1. Y4Se3 (R-3m): r2SCAN+rVV10 interband ε2 (3 eV) 3.2, interband ε2 (5 eV) 5.7
2. YSn₂ (Cmcm, #63): r2SCAN meta-GGA interband ε2 (0.5 eV) 62, interband ε2 (0.75 eV) 47, interband ε2 (1 eV) 35, interband ε2 (1.25 eV) 25, interband ε2 (1.5 eV) 23, interband ε2 (2 eV) 17
3. BaAu4In2Al (R-3m): r2SCAN meta-GGA interband ε2 (0.5 eV) 56, interband ε2 (0.75 eV) 51, interband ε2 (1 eV) 38, interband ε2 (1.25 eV) 25, interband ε2 (1.5 eV) 31, interband ε2 (2 eV) 22
4. Sc₂IrZn₁₆ (R3m, #160): r2SCAN meta-GGA interband ε2 (3 eV) 18, interband ε2 (5 eV) 7.6
5. MgZrCuAg (F-43m): r2SCAN meta-GGA interband ε2 (3 eV) 7.6, interband ε2 (5 eV) 9.6
6. Hf3Ru3GeSi2 (P-62m): r2SCAN meta-GGA interband ε2 (3 eV) 20, interband ε2 (5 eV) 9.0
7. Nd2Rh2In (P4/mbm): r2SCAN meta-GGA interband ε2 (0.5 eV) 103, interband ε2 (0.75 eV) 59, interband ε2 (1 eV) 41, interband ε2 (1.25 eV) 33, interband ε2 (1.5 eV) 34, interband ε2 (2 eV) 20
8. FeAl5 (Pmma): r2SCAN meta-GGA interband ε2 (3 eV) 30, interband ε2 (5 eV) 6.5
9. CaIrZnGa (C2/m): r2SCAN meta-GGA interband ε2 (0.5 eV) 53, interband ε2 (0.75 eV) 39, interband ε2 (1 eV) 31, interband ε2 (1.25 eV) 28, interband ε2 (1.5 eV) 22, interband ε2 (2 eV) 15
10. Ba₂MgAu₇ (P-4m2, #115): r2SCAN meta-GGA interband ε2 (0.5 eV) 37, interband ε2 (0.75 eV) 34, interband ε2 (1 eV) 38, interband ε2 (1.25 eV) 28, interband ε2 (1.5 eV) 19, interband ε2 (2 eV) 9.8
11. SrNiPdZn (R3m, #160): r2SCAN meta-GGA interband ε2 (3 eV) 6.9, interband ε2 (5 eV) 2.9
12. ThCr2Si2-type BaRh2As2 (I4/mmm): r2SCAN meta-GGA interband ε2 (3 eV) 11, interband ε2 (5 eV) 7.1